Simulation summary

- ordered Hg0.125Zn0.875S0.75Te0.25 [P3m1, no. 156], +3% isotropic strain within the (0001) plane: r2SCAN meta-GGA (remark: doubtful) κL,c(300 K) 1.553 W/m·K
- RbK3O2 [P-4m2]: PET-OMAD-S (machine-learned potential) mean atomic volume 22.2 A^3/atom
- FeCu4S4 [I-42m, no. 121]: r2SCAN meta-GGA lowest zone-center optical phonon frequency (negative if imaginary) 83.67 cm^-1
- YNbS4 [P2/c, no. 13]: vdW-DF2 hole conductivity effective mass (directional harmonic mean) 0.471 m_e
- YZrN2 [R-3m]: rev-vdW-DF2 heat of formation -2.04 eV atom⁻¹
- NiB4 [R-3m, no. 166]: SG4 mean atomic volume 7.2 A^3/atom
- FrNa2AsS4 [I-42m]: PET-MAD-S 1.6 (machine-learned potential) B0 24 GPa
- Ni2Cu2Al [I4/mmm, no. 139], -2% isotropic strain within the (001) plane: PET-OMat-S (machine-learned potential) (remark: without LO-TO splitting) ω_max(Γ) 337 cm^-1
- TiSnPtS6 [P3m1, no. 156], shear strain of +3.6% between the [1-100] and [11-20] directions: CAM-B3LYP calculated smallest valence-to-conduction band gap at the same k-point 3.664 eV
- HfNbN2 [P-3m1]: DFT (PBEsol) B0 307 GPa
- NaCaCdBi [F-43m, no. 216]: DFT (PBEsol) (remark: without LO-TO splitting) ω_max(Γ) 159 cm^-1
- Sc6AlGaSi4 [C2/m], -0.8% biaxial strain in the (001) plane: HSE06 hybrid DFT calculated energy band gap 0.00 eV